DFT results

| crystal | system | functional | remark | result |
|---|---|---|---|---|
| ligand exchange reaction [Ga(H2O)6]³⁺ + CH3S⁻ → [Ga(CH3S)(H2O)5]²⁺ + H2O in water | ligand, in any protonation state: methanethiolate | DLPNO-CCSD(T)/CBS//B3LYP-D4 plus ωB97M-V/SMD solvation with no outer waters | the same calculation in ωB97M-V/SMD missed its lab check; the method's mean absolute error on like measurements is 9.5 log units | log10 K_assoc at T = 25 °C 23.4 |
| gas-phase reaction Pt(CO)3(NH3) → Pt(CO)3 + NH3 | - | PBE0-D3(BJ) | - | interatomic distance from platinum to the nitrogen atom of the leaving ligand in the reactant 2.488 Å; total Wiberg-Mayer bond order to the leaving ligand 0.12; relaxed force constant of the cleaved bond, before cleavage 27 N/m; net Bader charge on the leaving group in the reactant 0.13 e; electronic dissociation energy to frozen fragments 49 kJ mol⁻¹ |
| reaction [Ni(NH3)(H2O)5]²⁺ + NH3 ⇌ [Ni(NH3)2(H2O)4]²⁺ + H2O in aqueous solution | - | r2SCAN-D4/SMD//B3LYP-D4 with no outer waters | the same calculation in ωB97M-V/SMD missed its lab check; the method's mean absolute error on like measurements is 8.8 log units | log10 K_assoc at T = 25 °C 5.4 |
| the gas-phase reaction InI3 → InI2 + I | - | a collision-limit estimate on ωB97M-V//PBE0-D3(BJ) | not checked against measurements | upper bound on log10(k∞/s⁻¹) at 200 °C -9.1; upper bound on log10(k∞/s⁻¹) at 300 °C -4.4; upper bound on log10(k∞/s⁻¹) at 400 °C -1.2 |
| gas-phase dissociation PO(OMe)2 → P(OMe)2 + O | - | B2GP-PLYP-D3(BJ)//ωB97X-D3(BJ) | not checked against measurements | BDE at 0 K 5.34 eV |
| gaseous CNMe | name: methyl isocyanide | PBE0-D3(BJ)//ωB97X-D3(BJ) | not checked against measurements; the ion is at best metastable; a dipole-bound anion wouldn't show in this basis | electron affinity (adiabatic, anion in loosely held pieces) -0.32 eV |
| Ir(111)-(2×2) with 0.25 ML of O in fcc sites | Mg atom (bonded to 6 C, and to O and Ir of the surface) of intact adsorbed MgCp2, coverage 0.98 per nm² | PBEsol ΔSCF on r2SCAN+rVV10 geometries | its lab check passed, but had no case like this; partly dissociated, with a bond stretched by over 18%; its calibration, in a metal, may not carry over | Mg 2p3/2 core-electron binding energy (CEBE) from EF on a scale anchored to one measured line 50.51 eV |
| interstitial La atom in organosilicate glass (SiCOH) with a single methyl group per Si | charge +1, Fermi level at mid-gap, mean over cells' lowest sites | PBEsol on r2SCAN geometries | not checked against measurements; the glass is a bond-switching model | solution energy relative to bulk La -0.26 eV; solution energy with a gas-phase La atom as reference -5.00 eV |
| In2O3 with an amorphous structure | O atom (bonded to 4 In; 3.11 Å from the defect) at interstitial H (charge -1; as a hydroxyl; nearest metals In at 2.7 Å, In at 2.7 Å, In at 2.8 Å, In at 3.0 Å and In at 3.1 Å) | HSE06 on r2SCAN geometries | such values missed their lab check; a learned potential made the glass; it may ionize in a larger cell; metals trap two of the electrons, and in HSE06 such forms are almost never as stable as charge +1 | ¹⁷O quadrupole coupling constant (C_Q) -2.19 MHz |
| gallium zinc oxide (amorphous, 1 Ga per 5 Zn) | O atom (bonded to 4 Zn; 3.20 Å from the defect) at interstitial H (charge -1; as H on metal; nearest metals Zn at 1.6 Å, Zn at 1.7 Å, Zn at 2.2 Å, Zn at 2.8 Å and Zn at 3.2 Å) | LAK on r2SCAN geometries | such values missed their lab check; a learned potential made the glass; usually not the lowest form at this charge; includes a lasting rearrangement of the glass | ¹⁷O quadrupole coupling constant (C_Q) 1.32 MHz |
| (10-10) 180° domain wall in wurtzite GaN | the zigzag inversion boundary IDB*, at -4% biaxial strain across the polar axis | r2SCAN | not checked against measurements | domain wall formation energy per unit area 398.2 mJ/m²; activation energy per unit area for moving the entire domain wall one step 782.0 mJ/m²; polarization change across the domain wall 302.3 μC/cm2 |
| HCHO adsorbed on the Si-terminated HfSi(210) surface (b < c < a) | - | RPBE//rev-vdW-DF2 | the same calculation in rev-vdW-DF2 missed its lab check | E_ads (negative if bound) -1.20 eV; formation energy relative to CH4(g), H2O(g) and H2(g) 1.17 eV |
| thermal ALD of RhAl on Al/Rh-terminated RhAl(110) using Rh(CH2CHCH2)(CO)2 and then AlH(CH3)2 | doses: 10 Pa for 2 s then 100 Pa for 10 s, with 5 s purges | a mean-field microkinetic model on RPBE//rev-vdW-DF2 (worse than guessing on published processes) | this model missed its lab check; the model has no sink for the precursor's carbon, so any that stays limits growth; the cycles deposit an excess of the co-reactant's metal, with solid C favoured; the co-reactant alone keeps depositing its own metal | net per-cycle Al growth at 400 °C 7.3 atoms/nm²; net per-cycle Rh growth at 400 °C 0.12 atoms/nm² |
| inward diffusion of B at the Al-terminated Al3Ta(110) surface | 1.4 B atoms/nm², from its most stable site up to 2.15 Å deep to that 2.15 to 5 Å deep | r2SCAN+rVV10 on rescaled rev-vdW-DF2 geometries | not checked against measurements | overall energy barrier without zero-point correction 2.87 eV |
| NH* + * → H* + N* on Al-terminated RuAl(100), with * a surface site | - | r2SCAN+rVV10//rev-vdW-DF2 | not checked against measurements | energy of reaction with all species adsorbed separately 0.50 eV |
| two-atom system of uncharged Tc and Ir in free space | lowest electronic state found, relative to the separate atoms | scalar-relativistic r2SCAN | not checked against measurements; r2SCAN's free Tc atom has a configuration that isn't the lowest in CCSD(T); lacks spin-orbit coupling, which matters here | V(r = 1.8 Å) -1.070 eV; V(r = 2 Å) -3.428 eV |